Computed values

Compound; Space group; Case; Functional; Remark; Result
wolframite-type InVO4; P2/c; Mg on In's site; HSE06 hybrid DFT; further charges may be stable; "transition level above valence band (+1/-1) 0.70 eV; transition level below conduction band (+1/-1) 2.33 eV"
cubic Sc2O3; -; nitrogen–magnesium defect pair (N_O–Mg_Sc); r2SCAN meta-GGA; "Mg_Sc–N_O(+4) can rearrange into a lower defect; the host may rearrange around Mg_Sc–N_O(+4)"; transition level above valence band (+4/+3) -0.15 eV
cubic In2O3; -; nitrogen–magnesium defect pair (N_O–Mg_In); PBE0; -; "transition level above valence band (+2/+1) 2.33 eV; transition level above valence band (+1/-1) 2.73 eV"
AlSb; F-43m; tin on the antimony site; HSE06 hybrid DFT; further charges may be stable; "transition level above valence band (0/-1) 0.30 eV; transition level below conduction band (0/-1) 1.47 eV"
AgGaTeSe; Cc; silicon on the gallium site; HSE06 hybrid DFT; -; "transition level above valence band (+1/0) 1.28 eV; transition level below conduction band (+1/0) 0.01 eV"
BaZnP2O7; P-1; O vacancy, site 2i at 0.07 0.89 0.3; r²SCAN with HSE06 band edges; -; "transition level above valence band (+2/0) 2.97 eV; transition level below conduction band (+2/0) 3.54 eV; transition level above valence band (0/-1) 6.18 eV; transition level below conduction band (0/-1) 0.33 eV; transition level above valence band (-1/-2) 6.31 eV; transition level below conduction band (-1/-2) 0.19 eV"
zinc-blende GaSb; F-43m; Be on Ga's site next to a vacancy of Sb; r2SCAN meta-GGA; -; transition level above valence band (+2/0) -0.12 eV
HgGa4As4Se; R3m; interstitial hydrogen; r²SCAN+rVV10 with HSE06 band edges; further charges may be stable; "transition level above valence band (+1/-1) 0.89 eV; transition level below conduction band (+1/-1) 0.10 eV"
CsPbAsO4; P21/m; interstitial hydrogen; r²SCAN with HSE06 band edges; further charges may be stable; "transition level above valence band (+1/-1) 3.22 eV; transition level below conduction band (+1/-1) 1.51 eV"
As2Se2S; C2/m; interstitial hydrogen; DD-RSH-CAM; -; "transition level above valence band (+1/-1) 0.92 eV; transition level below conduction band (+1/-1) 0.11 eV"
Sr2PO3N; Pnma; carbon on the nitrogen site; r²SCAN with HSE06 band edges; -; "transition level above valence band (+1/0) 1.46 eV; transition level below conduction band (+1/0) 3.79 eV; transition level above valence band (0/-1) 2.28 eV; transition level below conduction band (0/-1) 2.97 eV"
Hf3ZrO8; P1; interstitial hydrogen; DD-RSH-CAM; -; "transition level above valence band (+1/-1) 4.67 eV; transition level below conduction band (+1/-1) 2.11 eV"
AgBi3O2(PO4)2; P1; interstitial O; HSE06 hybrid DFT; further charges may be stable; "transition level above valence band (0/-1) 1.32 eV; transition level below conduction band (0/-1) 2.40 eV; transition level above valence band (-1/-2) 1.49 eV; transition level below conduction band (-1/-2) 2.23 eV"
4H-AlN; P63mc; carbon on the nitrogen site, site 2a at 0 0 0.31; HSE06 hybrid DFT; -; "transition level above valence band (+1/0) 0.81 eV; transition level below conduction band (+1/0) 4.50 eV; transition level above valence band (0/-1) 1.75 eV; transition level below conduction band (0/-1) 3.56 eV"
Sr2ZnPdO5; Cmc21; zinc-on-palladium antisite; HSE06 hybrid DFT; further charges may be stable; "transition level above valence band (0/-1) 0.64 eV; transition level below conduction band (0/-1) 1.28 eV; transition level above valence band (-1/-2) 0.73 eV; transition level below conduction band (-1/-2) 1.19 eV"
α-Al2O3; -; vacancy–nitrogen defect pair (Vac_Al–N_O); PBE0; "N_O–v_Al(+2) can rearrange into a lower defect; N_O–v_Al can rearrange into a lower defect"; transition level above valence band (+4/+2) 1.53 eV
AgAuO2; P21/c; fluorine on the oxygen site; r²SCAN with HSE06 band edges; -; "transition level above valence band (+1/0) 1.13 eV; transition level below conduction band (+1/0) 0.68 eV; transition level above valence band (0/-1) 1.27 eV; transition level below conduction band (0/-1) 0.54 eV"
Cd4BeS5; I-4; interstitial S; r²SCAN with HSE06 band edges; -; "transition level above valence band (+2/+1) 0.44 eV; transition level below conduction band (+2/+1) 2.16 eV; transition level above valence band (+1/0) 0.84 eV; transition level below conduction band (+1/0) 1.75 eV"
SrAu2O4; I41/a; Cl on O's site; DD-RSH-CAM; -; "transition level above valence band (+1/0) 3.11 eV; transition level below conduction band (+1/0) 1.10 eV; transition level above valence band (0/-1) 3.17 eV; transition level below conduction band (0/-1) 1.04 eV"
Y3ONS2; C2/m; Mg on Y's site, site 4i at 0.2 0 0.67; r²SCAN with HSE06 band edges; further charges may be stable; "transition level above valence band (0/-1) 0.80 eV; transition level below conduction band (0/-1) 2.43 eV"
BaMoO3(SeO3); P21/c; nitrogen on the oxygen site, site 4e at 0.06 0.02 0.23; HSE06 hybrid DFT; further charges may be stable; "transition level above valence band (+3/+1) 1.13 eV; transition level below conduction band (+3/+1) 3.29 eV; transition level above valence band (+1/-1) 2.12 eV; transition level below conduction band (+1/-1) 2.31 eV"
CdSnSbP; Cc; P vacancy; r²SCAN+rVV10 with HSE06 band edges; further charges may be stable; "transition level above valence band (0/-1) 0.07 eV; transition level below conduction band (0/-1) 0.52 eV"
KTaS5; P21/c; arsenic on the sulfur site, site 4e at 0.45 0.08 0.05; HSE06 hybrid DFT; -; "transition level above valence band (+1/0) 0.67 eV; transition level below conduction band (+1/0) 1.76 eV; transition level above valence band (0/-1) 1.24 eV; transition level below conduction band (0/-1) 1.18 eV"
C; Fd-3m; sulfur–beryllium defect pair (S_C–Be_C); HSE06 hybrid DFT; at or just beyond a band edge in HSE06; "transition level above valence band (+1/0) -0.05 eV; transition level below conduction band (+1/0) 5.36 eV"
Al2Sn(BO3)2F2; I41/amd; indium on the tin site; HSE06 hybrid DFT; -; "transition level above valence band (+1/0) 0.72 eV; transition level below conduction band (+1/0) 4.61 eV; transition level above valence band (0/-1) 2.36 eV; transition level below conduction band (0/-1) 2.97 eV"
Sr6Sc2Al4O15; C2; Mg on Al's site, site 4c at 0.19 0.04 0.76; HSE06 hybrid DFT; further charges may be stable; "transition level above valence band (+1/-1) 0.95 eV; transition level below conduction band (+1/-1) 4.82 eV"
CaSe2O5; Pbca; chlorine on the oxygen site, site 8c at 0.1 0.52 0.18; r²SCAN with HSE06 band edges; -; "transition level above valence band (+1/0) 2.38 eV; transition level below conduction band (+1/0) 2.53 eV; transition level above valence band (0/-1) 2.95 eV; transition level below conduction band (0/-1) 1.95 eV"
SrTe2F10; C2/c; Sb on Te's site; r²SCAN+rVV10 with HSE06 band edges; -; "transition level above valence band (+1/-1) 2.91 eV; transition level below conduction band (+1/-1) 3.65 eV"
Ba4SeS3; Cmmm; V on Ba's site, site 4j at 0 0.25 0.5; HSE06 hybrid DFT; -; "transition level above valence band (+2/+1) 0.66 eV; transition level below conduction band (+2/+1) 2.33 eV; transition level above valence band (+1/0) 1.64 eV; transition level below conduction band (+1/0) 1.35 eV"
Ba4Bi2O; I4mm; nitrogen on the oxygen site; r²SCAN+rVV10 with HSE06 band edges; -; "transition level above valence band (0/-1) 0.01 eV; transition level below conduction band (0/-1) 1.06 eV"
Cu3VTe3S; R3m; sulfur vacancy defect; r²SCAN with HSE06 band edges; -; "transition level above valence band (+1/0) 0.48 eV; transition level below conduction band (+1/0) 0.56 eV"
Ba2Y(CO3)2F3; Pbcn; nitrogen on the oxygen site, site 8d at 0.2 0.12 0.86; HSE06 hybrid DFT; -; "transition level above valence band (+1/0) 1.25 eV; transition level below conduction band (+1/0) 6.12 eV; transition level above valence band (0/-1) 3.08 eV; transition level below conduction band (0/-1) 4.29 eV"